GaAgTeSe (space group No. 9), Se vacancy (VSe) / r²SCAN+rVV10 with HSE06 band edges / E_ZPL (electron capture, initial charge 0): 0.86 eV / lattice reorganization energy λ (e⁻ capture, initial q = 0): 0.97 eV
larnite (Ca2SiO4), Li atom occupying a Ca lattice site (LiCa), Wyckoff position 4e at (0.3, 0.66, 0.57) / r²SCAN with HSE06 band edges (remark: further charges may be stable) / number of unpaired spins in charge state 0: 1 / number of unpaired spins in charge state -1: 0.00
monoclinic Ga2O3, complex of an In atom occupying a Ga lattice site and a Mg atom occupying a Ga lattice site (InGa–MgGa) / PBE0 / pairing energy for In_Ga (q = 0) + Mg_Ga (q = +1) ⇌ (In_Ga-Mg_Ga) (q = +1) (energy released on pairing): 0.12 eV / pairing energy for In_Ga (q = 0) + Mg_Ga (q = 0) ⇌ (In_Ga-Mg_Ga) (q = 0) (energy released on pairing): 0.01 eV / pairing energy for In_Ga (q = 0) + Mg_Ga (q = -1) ⇌ (In_Ga-Mg_Ga) (q = -1) (energy released on pairing): 0.00 eV
wurtzite BeO (space group No. 186), neutral Be vacancy (VBe), in the beryllium-rich limit / r2SCAN / E_form: 9.51 eV
yttrium rhodium carbide (Y8Rh5C12) (space group No. 12), neutral Rh vacancy (VRh), Rh-rich chemical potentials, position 4i, (x, y, z) = (0.12, 0, 0.13) / r2SCAN / E_form: 1.17 eV
ordered ZrSe0.5S1.5 (space group No. 12), N atom occupying a S lattice site (NS), most favourable growth environment for this defect, position 4i, (x, y, z) = (0.37, 0, 0.05) / r²SCAN+rVV10 with HSE06 band edges / formation energy with the Fermi level at midgap: 1.09 eV
barium scandium oxide (Ba4Sc3O10) (space group No. 139), (103) slab, O-terminated, with ScO and Ba beneath / r2SCAN / workfunction: 4.49 eV
Ca-Ag compound Ca5Ag3 (space group No. 140), (110) slab, terminated by 2 Ca, with Ca2Ag2 beneath and, on the other side, Ag-terminated, with Ca4Ag2 beneath / r2SCAN / average surface energy: 0.72 J/m² / isotropic part of the mean tensile surface stress: 0.2 N/m
gallium nitride (GaN), complex of an As atom occupying a N lattice site and an As atom occupying a N lattice site (AsN–AsN) / HSE06 / pairing energy for Fermi level at the valence band maximum (energy released on pairing): 1.56 eV / pairing energy for Fermi level in the middle of the gap (energy released on pairing): -0.02 eV / pairing energy for Fermi level at the conduction band minimum (energy released on pairing): -0.02 eV / pairing energy for neutral defects (energy released on pairing): -0.02 eV
LiNb6Cl19 (space group Pmma), F on Cl's site, site 2f at 0.25 0.5 0.58, in the growth that favours it most / r²SCAN+rVV10 with HSE06 band edges / formation energy with the Fermi level at midgap: 0.56 eV
HfCr2 (space group Fd-3m), (100) surface, ending in half a plane of Cr over Hf / r2SCAN / isotropic part of the surface stress tensor (positive for tension): -0.2 N/m
ordered ZnSe0.5S0.5 (space group No. 160), Al atom occupying a Zn lattice site (AlZn), Wyckoff position 3a (0, 0, 0) / HSE06 / (+1/0) charge transition level above the VBM: 2.58 eV / (+1/0) charge transition level below the CBM: 0.03 eV
BiO(IO3) (space group Pca21), O vacancy, site 4a at 0.12 0.22 0.39 / HSE06 (remark: further charges may be stable) / (+2/0) charge transition level above the VBM: 1.56 eV / (+2/0) charge transition level below the CBM: 1.99 eV
monoclinic TaRbO3, O vacancy (VO), Wyckoff site 4i, x = 0.12, y = 0, z = 0.45 / r²SCAN with HSE06 band edges / zero-phonon transition energy for hole capture by the q = +1 defect: 3.73 eV / lattice relaxation energy for hole capture by the +1 charge state: 1.32 eV / avg. phonon energy (h⁺ capture at q = +1): 55 meV / HR factor S, lower limit (h⁺ capture, charge state +1): 24.0 / classical barrier for nonradiative hole capture in charge state +1: 1.09 eV / free-to-bound emission peak (radiative hole capture, initial q = +1): 2.40 eV
silver magnesium gallium sulfide (AgMg2GaS4) (space group No. 121), Li atom occupying a Mg lattice site (LiMg) / r²SCAN with HSE06 band edges (remark: further charges may be stable) / 300 K emission peak width (FWHM) for capture of a CBM electron by the 0 charge state: 0.32 eV
thallium copper hafnium sulfide (TlCuHfS3) (space group No. 63), (011) slab, Cu-terminated, with S beneath / r2SCAN / outward displacement of the outermost Cu atoms relative to the slab centre: -0.28 angstrom
silver beryllium tin sulfide (Ag2BeSnS4) (space group No. 121), (110) slab, terminated by a half layer of Ag, with S beneath / r2SCAN / surface energy per unit area: 0.44 J/m²
calcium selenide (Ca4Se3) (space group No. 166) / r²SCAN+rVV10 / mean atomic volume: 28.6 Å^3/atom
HfS3 (space group Cmcm), Br on S's site, site 4c at 0 0.72 0.25 / HSE06 / (+1/−1) charge transition level above the VBM: 1.50 eV / (+1/−1) charge transition level below the CBM: 0.29 eV
vanadium selenide (V5Se4) (space group No. 12), dilute limit of Mn doping / r2SCAN (remark: it replaces V; with a chemical potential of 0.0 eV for the replaced atom) / solution energy E_sol (elemental solute reference): 0.27 eV
α-P3N5 (space group No. 15), H interstitial defect (H_i), optimal growth conditions for forming the defect / r²SCAN with HSE06 band edges / formation energy with the Fermi level at midgap: 1.48 eV
magnesium tantalum iridium antimonide (MgTa2Ir3Sb3) (space group No. 9), H interstitial defect (H_i) / HSE06 / (+1/−1) charge transition level above the VBM: 1.03 eV / (+1/−1) charge transition level below the CBM: 0.49 eV
alpha-Al2O3, Ge atom occupying an Al lattice site (GeAl) / HSE06 (remark: further charges may be stable) / (+1/−1) charge transition level above the VBM: 5.56 eV / (+1/−1) charge transition level below the CBM: 2.53 eV / (−1/−3) charge transition level above the VBM: 7.81 eV / (−1/−3) charge transition level below the CBM: 0.28 eV
VPd3 (space group Pm-3m), (110) surface, ending in half a plane of VPd over 2 Pd / r2SCAN / outward displacement of the outermost V atoms relative to the slab centre: -0.29 angstrom / outward displacement of the outermost Pd atoms relative to the slab centre: -0.02 angstrom